Formula & Symmetry & Case & Functional & Remark & Result \\
\hline
Ta$_2$SrBa$_3$O$_9$ & P6$_3$/mmc, #194 & hole carriers & r2SCAN + SOC & - & thermoelectric power at 600 K and a carrier density of 1e+18 cm⁻³ 728 uV/K; thermoelectric power at 600 K and a carrier density of 1e+19 cm⁻³ 529 uV/K; thermoelectric power at 600 K and a carrier density of 1e+20 cm⁻³ 332 uV/K; thermoelectric power at 600 K and a carrier density of 1e+21 cm⁻³ 149 uV/K \\
caesium hexachlorogermanate & Fm$\bar{3}$m, #225 & electrons as charge carriers & HSE06 + SOC & - & thermoelectric power at 600 K and a carrier density of 1e+18 cm⁻³ -517 uV/K; thermoelectric power at 600 K and a carrier density of 1e+19 cm⁻³ -321 uV/K; thermoelectric power at 600 K and a carrier density of 1e+20 cm⁻³ -143 uV/K; thermoelectric power at 600 K and a carrier density of 1e+21 cm⁻³ -36 uV/K \\
tantalum tetratelluride & P4/mcc, #124 & hole carriers & HSE06 + SOC & - & thermoelectric power at 600 K and a carrier density of 1e+18 cm⁻³ -8 uV/K; thermoelectric power at 600 K and a carrier density of 1e+19 cm⁻³ -8 uV/K; thermoelectric power at 600 K and a carrier density of 1e+20 cm⁻³ -8 uV/K; thermoelectric power at 600 K and a carrier density of 1e+21 cm⁻³ -9 uV/K \\
silver(I) nitrate & R3c, #161 & electrons as charge carriers & r2SCAN + SOC & - & thermoelectric power at 600 K and a carrier density of 1e+18 cm⁻³ -671 uV/K; thermoelectric power at 600 K and a carrier density of 1e+19 cm⁻³ -473 uV/K; thermoelectric power at 600 K and a carrier density of 1e+20 cm⁻³ -278 uV/K; thermoelectric power at 600 K and a carrier density of 1e+21 cm⁻³ -107 uV/K \\
Zn$_4$OS$_3$ & P$\bar{4}$3m, #215 & electrons as charge carriers & HSE06 + SOC & - & thermoelectric power at 600 K and a carrier density of 1e+18 cm⁻³ -391 uV/K; thermoelectric power at 600 K and a carrier density of 1e+19 cm⁻³ -202 uV/K; thermoelectric power at 600 K and a carrier density of 1e+20 cm⁻³ -67 uV/K \\
scandium orthoaluminate & R$\bar{3}$, #148 & electrons as charge carriers & HSE06 + SOC & - & thermoelectric power at 600 K and a carrier density of 1e+18 cm⁻³ -829 uV/K; thermoelectric power at 600 K and a carrier density of 1e+19 cm⁻³ -631 uV/K; thermoelectric power at 600 K and a carrier density of 1e+20 cm⁻³ -432 uV/K; thermoelectric power at 600 K and a carrier density of 1e+21 cm⁻³ -236 uV/K \\
Hf$_3$Lu$_4$O$_{12}$ & P$\bar{1}$, #2 & hole carriers & r2SCAN + SOC & The holes are so heavy that they may hop rather than move in bands, which the calculation assumes & thermoelectric power at 600 K and a carrier density of 1e+18 cm⁻³ 846 uV/K; thermoelectric power at 600 K and a carrier density of 1e+19 cm⁻³ 647 uV/K; thermoelectric power at 600 K and a carrier density of 1e+20 cm⁻³ 449 uV/K; thermoelectric power at 600 K and a carrier density of 1e+21 cm⁻³ 253 uV/K \\
BaGe$_2$P$_2$ & P4$_2$mc, #105 & electrons as charge carriers & r2SCAN + SOC & The undoped crystal's own electrons and holes change the coefficient by 10 μV/K or more up to 10¹⁸ per cm³ at 900 K, and the second set's often at heavier doping and lower temperature too. Those values hang on the gap, and on giving electrons and holes the same relaxation time. r2SCAN usually makes a gap too narrow. HSE06 gives these bands a gap of 1.25 eV & thermoelectric power at 600 K and a carrier density of 1e+18 cm⁻³ -592 uV/K; thermoelectric power at 600 K and a carrier density of 1e+19 cm⁻³ -395 uV/K; thermoelectric power at 600 K and a carrier density of 1e+20 cm⁻³ -210 uV/K; thermoelectric power at 600 K and a carrier density of 1e+21 cm⁻³ -60 uV/K \\
bismuth metaphosphate & P2$_1$/c, #14 & electrons as charge carriers & r2SCAN + SOC & - & thermoelectric power at 600 K and a carrier density of 1e+18 cm⁻³ -748 uV/K; thermoelectric power at 600 K and a carrier density of 1e+19 cm⁻³ -550 uV/K; thermoelectric power at 600 K and a carrier density of 1e+20 cm⁻³ -351 uV/K; thermoelectric power at 600 K and a carrier density of 1e+21 cm⁻³ -156 uV/K \\
SnCaTeO$_6$ & P$\bar{3}$1c, #163 & hole carriers & HSE06 + SOC & The holes are so heavy that they may hop rather than move in bands, which the calculation assumes & thermoelectric power at 600 K and a carrier density of 1e+18 cm⁻³ 828 uV/K; thermoelectric power at 600 K and a carrier density of 1e+19 cm⁻³ 630 uV/K; thermoelectric power at 600 K and a carrier density of 1e+20 cm⁻³ 432 uV/K; thermoelectric power at 600 K and a carrier density of 1e+21 cm⁻³ 238 uV/K \\
GaSc$_3$O$_6$ & R$\bar{3}$, #148 & hole carriers & r2SCAN + SOC & - & thermoelectric power at 600 K and a carrier density of 1e+18 cm⁻³ 816 uV/K; thermoelectric power at 600 K and a carrier density of 1e+19 cm⁻³ 617 uV/K; thermoelectric power at 600 K and a carrier density of 1e+20 cm⁻³ 419 uV/K; thermoelectric power at 600 K and a carrier density of 1e+21 cm⁻³ 225 uV/K \\
Bi$_2$Ge$_2$S$_5$ & P$\bar{3}$m1, #164 & hole carriers & HSE06 + SOC & - & thermoelectric power at 600 K and a carrier density of 1e+18 cm⁻³ 615 uV/K; thermoelectric power at 600 K and a carrier density of 1e+19 cm⁻³ 462 uV/K; thermoelectric power at 600 K and a carrier density of 1e+20 cm⁻³ 270 uV/K; thermoelectric power at 600 K and a carrier density of 1e+21 cm⁻³ 102 uV/K \\
LiNO3 & R-3c & holes & HSE06 + SOC & - & thermoelectric power at 600 K and a carrier density of 1e+18 cm⁻³ 894 uV/K; thermoelectric power at 600 K and a carrier density of 1e+19 cm⁻³ 695 uV/K; thermoelectric power at 600 K and a carrier density of 1e+20 cm⁻³ 497 uV/K; thermoelectric power at 600 K and a carrier density of 1e+21 cm⁻³ 297 uV/K \\
Ir$_3$ScSi$_7$ & R$\bar{3}$c, #167 & hole carriers & HSE06 + SOC & - & thermoelectric power at 600 K and a carrier density of 1e+18 cm⁻³ -33 uV/K; thermoelectric power at 600 K and a carrier density of 1e+19 cm⁻³ -18 uV/K; thermoelectric power at 600 K and a carrier density of 1e+20 cm⁻³ 62 uV/K \\
o-silicon monophosphide & - & electrons as charge carriers & r2SCAN + SOC & - & thermoelectric power at 600 K and a carrier density of 1e+18 cm⁻³ -670 uV/K; thermoelectric power at 600 K and a carrier density of 1e+19 cm⁻³ -472 uV/K; thermoelectric power at 600 K and a carrier density of 1e+20 cm⁻³ -278 uV/K; thermoelectric power at 600 K and a carrier density of 1e+21 cm⁻³ -112 uV/K \\
Pb3TiO6 & Cmc21 & holes & HSE06 + SOC & - & thermoelectric power at 600 K and a carrier density of 1e+18 cm⁻³ 689 uV/K; thermoelectric power at 600 K and a carrier density of 1e+19 cm⁻³ 490 uV/K; thermoelectric power at 600 K and a carrier density of 1e+20 cm⁻³ 292 uV/K; thermoelectric power at 600 K and a carrier density of 1e+21 cm⁻³ 98 uV/K \\